DFT results

Within DFT (r2SCAN), Mg5S3SeTe [R3m] (remark: without LO-TO splitting) is found to have a top optical phonon of 397 cm-1.

Within DFT (r2SCAN), Ti2Rh3Au [P2/m] is found to have a lattice constant a of 3.762 Å, a lattice constant b of 3.833 Å, a lattice constant c of 6.421 Å, a density of 11.28 g/cm³, a mean distance to the nearest neighbour of 2.687 Å and a mean distance from Rh to its 12 nearest neighbours of 2.757 Å.

Within r²SCAN+D3(BJ), Ga2AlAs3 (gallium aluminum arsenide) [P3m1] (lattice parameters set to Ga2AlP3 values) is found to have a calculated band gap of 1.55 eV.

ordered Sn0.2Ge0.8 [Imma] (-1.2% isotropic strain within the (100) plane) was studied in r²SCAN+rVV10, where its density of states within about 0.2 eV of the Fermi level equals 0.022 states/eV per atom, its energy relative to the unstrained cell equals 3.123 meV/atom and its mean in-plane stress, positive in tension equals -1.733 GPa.

TiNiCuAl [P63mc] was studied in EAM (force field), where its shear modulus (Hill average) equals 21.49 GPa, its Young's modulus (Hill average) equals 59.05 GPa, its elastic constant C11 equals 111.1 GPa, its elastic constant C12 equals 81.91 GPa, its elastic constant C13 equals 43.39 GPa and its elastic constant C33 equals 144.9 GPa.

Within DFT (LDA), HgAlSbTe [R3m] is found to have a volume of 30.9 Å³/atom.

MgZnSeS [Pna21] was studied in revPBE0, where its energy of mixing from MgZnS2 and MgZnSe2 in the Pna21 structure equals 1.087 meV/atom.

Within rVV10, ZrMoS4 (zirconium molybdenum sulfide) [Pmmn] is found to have a lowest optical phonon at the zone centre (negative if imaginary) of 22.39 cm⁻¹.